First-principles data

Task: estimate the r²SCAN+SOC result for a Ba4AsSe2(1 1 0) slab (Cmcm, no. 63) (d_slab = 8.7 Å) (remark: doubtful: it includes the strain energy of another functional's geometry).
Answer: specific surface energy 0.46 J/m²

Q: What does r²SCAN+SOC give for a LaAlSi2(11-20) slab (P-3m1, no. 164) (d_slab = 6.2 Å) (remark: doubtful: it includes the strain energy of another functional's geometry)?
A: The specific surface energy is 0.96 J/m².

Task: estimate the DFT-r2SCAN result for a B2 PtAl(1 1 0) slab (d_slab = 4.3 Å).
Answer: specific surface energy 1.24 J/m²

Q: What does DFT-r2SCAN give for an AuAg2In(11-20) slab (P-3m1, no. 164) (d_slab = 9.1 Å)?
A: The specific surface energy is 0.61 J/m².

Q: What does AM05 give for a Pb5S4Se(0 0 1) slab (I4/m, no. 87) (d_slab = 11.9 Å) (remark: doubtful: it includes the strain energy of another functional's geometry)?
A: The specific surface energy is 0.22 J/m².

Task: estimate the HISS+SOC result for a LaYCu2O4(11-20) slab (P-3m1, no. 164) (d_slab = 7.3 Å) (remark: doubtful: it includes the strain energy of another functional's geometry).
Answer: specific surface energy 0.83 J/m²

Task: estimate the DFT-PBEsol result for a MgAg2Cu(1 0 0) slab (I4/mmm, no. 139) (d_slab = 4.0 Å).
Answer: specific surface energy 1.12 J/m²

Task: estimate the DFT-HSE06 result for the (100) surface of LaSb2 (P4/nmm) (9.0 Å film) (remark: doubtful: it includes the strain energy of another functional's geometry).
Answer: specific surface energy 0.48 J/m²

Task: estimate the DFT-PBEsol result for the (10-10) surface of SrPd2Al (P63/mmc) (3.8 Å film).
Answer: specific surface energy 1.36 J/m²

Task: estimate the HISS result for the (110) surface of Hf4MnRh3 (P4/mmm) (6.8 Å film) (remark: doubtful: it includes the strain energy of another functional's geometry).
Answer: specific surface energy 1.50 J/m²

Task: estimate the DFT-r2SCAN result for a CrPt5(1 0 1) slab (P4/mmm, no. 123) (d_slab = 10.6 Å).
Answer: specific surface energy 1.95 J/m²

Q: What does r²SCAN+rVV10 give for a ScZr3In3(0001) slab (P6_3/m, no. 176) (d_slab = 12.2 Å)?
A: The specific surface energy is 1.41 J/m².

Q: What does DFT (LDA) give for a RuRh2Pt6(0 0 1) slab (C2/m, no. 12) (d_slab = 7.8 Å) (remark: doubtful: it includes the strain energy of another functional's geometry)?
A: The specific surface energy is 2.90 J/m².

Task: estimate the DFT-r2SCAN result for a Sc3GeTe2(0 1 0) slab (Fddd, no. 70) (d_slab = 8.5 Å).
Answer: specific surface energy 0.59 J/m²

Task: estimate the DFT-HSE06 result for an Ag5Al2(1 1 0) slab (I4/mmm, no. 139) (d_slab = 4.3 Å) (remark: doubtful: it includes the strain energy of another functional's geometry).
Answer: specific surface energy 0.94 J/m²

Task: estimate the PET-OMat-S (machine-learned potential) result for the (11-20) surface of LaPdAuAg (R3m) (9.2 Å film).
Answer: specific surface energy 0.85 J/m²

Q: What does DFT-PBEsol give for a Ti2Ir(1 0 0) slab (I4/mmm, no. 139) (d_slab = 7.6 Å)?
A: The specific surface energy is 2.94 J/m².

Task: estimate the DFT (LDA) result for a RuNiCu(0 1 0) slab (Imm2, no. 44) (d_slab = 3.6 Å) (remark: doubtful: it includes the strain energy of another functional's geometry).
Answer: specific surface energy 2.63 J/m²

Q: What does SCAN give for a Ba2SeTe(1 0 0) slab (Pmmn, no. 59) (d_slab = 11.9 Å) (remark: doubtful: it includes the strain energy of another functional's geometry)?
A: The specific surface energy is 0.64 J/m².

Task: estimate the DFT (LDA) result for the (010) surface of Ca2Ni (Pnma) (9.9 Å film) (remark: doubtful: it includes the strain energy of another functional's geometry).
Answer: specific surface energy 0.85 J/m²

Task: estimate the HISS result for a K2PdTe2(1 0 0) slab (Immm, no. 71) (d_slab = 12.0 Å) (remark: doubtful: it includes the strain energy of another functional's geometry).
Answer: specific surface energy 0.60 J/m²

Task: estimate the DFT-PBEsol result for an InGa4As3Sb2(11-20) slab (R3m, no. 160) (d_slab = 4.2 Å).
Answer: specific surface energy 0.46 J/m²

Q: What does SevenNet-l3i5 (machine-learned potential) give for a Ta5Ru6Ni(0 0 1) slab (Immm, no. 71) (d_slab = 19.1 Å)?
A: The specific surface energy is 1.95 J/m².

Task: estimate the DFT-r2SCAN result for a Pd3NiZn2(0 1 0) slab (Cmmm, no. 65) (d_slab = 12.7 Å) (remark: doubtful).
Answer: specific surface energy 1.50 J/m²